DFT results

When the bond scission of adsorbed CH2NH2 that gives CH2NH* and H* on molybdenum (321) is calculated with non-spin-polarized r2SCAN+rVV10//rev-vdW-DF2 (remark: the same calculation in rev-vdW-DF2 missed its lab check; these minima needn't be the lowest), the ΔE‡_fwd relative to the local minimum adjoining the TS on the reactant side is 1.011 eV and the reverse barrier from the local minimum just after the transition state is 0.814 eV. We ran non-spin-polarized r2SCAN+rVV10//rev-vdW-DF2 on the bond scission of adsorbed CH3N that gives CH3* and N* on ruthenium (0001) (remark: the same calculation in rev-vdW-DF2 missed its lab check; these minima needn't be the lowest) and found that its ΔE‡_fwd relative to the local minimum adjoining the TS on the reactant side is 1.456 eV and its reverse barrier from the local minimum just after the transition state is 1.769 eV.